Crystal & Space group & Method & Remark & Enthalpy of formation [eV/atom] \\
\hline
tetragonal ordered In0.5Al0.5BN2 & P-4m2 & PET-OMat-S (machine-learned potential) & - & -0.49 \\
monoclinic Cd4HfCaSb4 & P2/m & DFT-PBEsol & - & -0.19 \\
tetragonal AlCuCo2 & P4/mmm & DFT-PBE & - & -0.12 \\
monoclinic ZnPb2S2Se & Cm & PET-OMat-S (machine-learned potential) & doubtful: the cell's symmetry or starting geometry may have kept it from a lower structure & -0.49 \\
tetragonal calcium lanthanum sulfide (CaLa2S4) & I-42d & DFT-r2SCAN & - & -2.51 \\
monoclinic Ti2ZrPb3O9 & Pm & rSCAN & doubtful: it includes the strain energy of another functional's geometry & -2.66 \\
cubic ordered Ba0.5Sr0.5Ti0.5Zr0.5O3 & F-43m & SevenNet-l3i5 (machine-learned potential) & - & -3.16 \\
trigonal ReNbS2Se2 & P3m1 & PBE+D3(BJ) & - & -0.64 \\